AgAlS2 (silver aluminum sulfide) (Pna2_1, #33), +3% strain along the [001] axis, no transverse cell relaxation
functional: HSE
mean electron effective mass: 0.24 electron masses

Pd2Se3 (palladium selenide) (R-3, #148), in the unit cell of Pd2Te3
functional: r²SCAN
density of states within about 0.2 eV of the Fermi level: 0.506 states/eV per atom